formula; space group; system; theory; remark; result; observed
Bi2 Cd1 Sr2; Cmc21, #36; -; vdW-DF-cx; -; volume 34.1 Å³ per atom; -
Au1 Te2 Y1; R3m, #160; -; HSE06+D3(BJ); -; volume 31.7 Å³ per atom; -
Al1 Co2 Ir1 Pt2; P4mm, #99; cell parameters taken from Co2Pt2NiAl; r2SCAN; -; "mean nearest-neighbour (NN) spacing 2.524 Å; ⟨d⟩ from the Ir site to its 12 NNs 2.669 Å"; -
Ca1 N2 Nb2 O4 Sr1; I4mm, #107; -; r2SCAN; -; "crystal density 4.815 g/cm³; mean nearest-neighbour (NN) spacing 2.024 Å; lattice parameter a 5.479 Å; lattice parameter c 9.318 Å; average bond length from Sr to its 8 closest atoms 2.707 Å; average bond length from Ca to its 8 closest atoms 2.645 Å"; -
Cd1 S2 Zn1; I-42d, #122; -; HSE06; -; calculated bandgap 2.62 eV; -
CoGe2 (cobalt digermanide); Cmce, #64; +0.75% (001) biaxial strain; r2SCAN; -; "longest center-to-vertex distance in the Ge coordination polyhedron 3.002 Å; (001) out-of-plane strain -0.498 %"; -
MgHfO3 (magnesium hafnate); R-3, #148; cell parameters taken from CdHfO3; PBEsol; -; calculated bandgap 4.38 eV; -
Bi1 C2 O6 Sb1; R3m, #160; -; r²SCAN+rVV10; doubtful: the cell and its end members may not have kept one structure; mixing energy relative to CBiO3 and CSbO3 in the R-3m structure 0.285 meV per atom; -
NaAgZnSiTe4; I-4; -; HISS; -; calculated bandgap 2.57 eV; -
Ge1 La2 Si1; Pmc21, #26; -; PBEsol; -; "lowest Γ-point phonon frequency excluding acoustic modes (imaginary reported as negative) 72.57 1/cm; electron-phonon mass enhancement parameter λ 0.498; electronic mean free path ℓ at 300 K 3.063 nm"; -
V5Ag; P2/m; -; r2SCAN; -; volume 13.9 Å³ per atom; -
CaZrN2; R-3m; +1% biaxial strain in the (0001) plane; r2SCAN; -; volume 13.5 Å³ per atom; -
Ca2SSe; R3m; -; PBEsol; -; calculated bandgap 2.00 eV; -
Ir1 Nb1; Cmmm, #65; -; TASK; -; calculated bandgap 0.00 eV; Ir1 Nb1 (phase not stated): band gap = 0 eV (a metal, no gap)
As4 Ga5 Sb1; Imm2, #44; -; HSE06; -; calculated bandgap 0.96 eV; -
Al1 Ga1 In2 Se6; P1, #1; P = 4 GPa; r²SCANh; -; calculated direct band gap 2.085 eV; -
As1 Be2 Na2 P1; P-6m2, #187; -; PBEsol; -; volume 17.7 Å³ per atom; -
Ge2 Si3 Sn5; R3m, #160; -; r2SCAN; -; lowest Γ-point phonon frequency excluding acoustic modes (imaginary reported as negative) 31.02 1/cm; -
Cr7 Nb1; I4/mmm, #139; -; r²SCAN-L; -; volume 12.1 Å³ per atom; -
Sn2Ge2S3Se; Cm; -; SevenNet-l3i5 (machine-learned potential); doubtful: it relaxed to a cell whose proportions differ from the given one's by over 8%; lowest Γ-point phonon frequency excluding acoustic modes (imaginary reported as negative) 51.97 1/cm; -
As1 In2 N1; R3m, #160; -; PBEsol; -; "in-plane ρλ product 41.12 10⁻¹⁶ Ω m²; c-axis resistivity scaling figure of merit (ρ0λ) 85.33 10⁻¹⁶ Ω m²"; -
F4 In1 K1 Rb2; Pm, #6; -; LC-ωPBE; -; calculated bandgap 8.66 eV; -
alpha-Ti; P63/mmc; +5.4% shear strain between [0001] and [11-20]; LDA; -; "density of states within about 0.2 eV of the Fermi energy 1.264 states/eV per atom; average Fermi velocity 2.464 10⁵ m/s; E(ε) − E(0) 5.465 meV per atom; τ_shear 1.775 GPa"; -
Co1 In2 Sn1; P63/mmc, #194; -; BLYP; doubtful: it includes the strain energy of another functional's geometry; formation energy per atom 0.38 eV per atom; -
BeSe (beryllium selenide); P42/mnm, #136; -; HSE06; -; calculated bandgap 3.77 eV; BeSe (F-43m): band gap = 4.0 eV
Be2 Cd1 Te4 Zn1; Pm, #6; -; PBEsol; doubtful; hole effective mass mh* harmonically averaged over directions 0.304 m_e; -
MnTe (manganese(II) telluride); F-43m, #216; cell parameters taken from MgTe; PBEsol+DMFT; -; "maximum dynamically screened moment of a d shell in the paramagnetic state 4.835 Bohr magnetons; maximum short-time (τ = 0) d-shell moment 4.851 Bohr magnetons"; -
BaLa3; P4/mmm; -; BEEF-vdW; -; bulk modulus B 20 GPa; -
Mg1 Pb2 S3 Sn1 Te1; Pm, #6; -; r2SCAN; -; "crystal density 6.055 g/cm³; mean nearest-neighbour (NN) spacing 2.716 Å; lattice parameter a 7.393 Å; b 4.104 Å; lattice parameter c 7.545 Å; ∠(a, c) of the conventional cell 110.6 °"; -
Tl3AsSe3; R3m; -; r2SCAN; without LO-TO splitting; highest-frequency Γ mode without LO–TO splitting 243 1/cm; -
Cd5 S3 Se2; I-4m2, #119; [001] axis strained uniaxially by -2%; HSE06; -; "lattice parameter a 4.271 Å; lattice parameter c 29.32 Å; crystal density 5.068 g/cm³; mean nearest-neighbour (NN) spacing 2.582 Å; shortest Cd–X distance (X in the first shell) 2.555 Å; longest center-to-vertex distance in the Cd coordination polyhedron 2.643 Å"; -
Ge1 O6 Ru2; P-31m, #162; -; GAM; without LO-TO splitting; highest-frequency Γ mode without LO–TO splitting 672 1/cm; -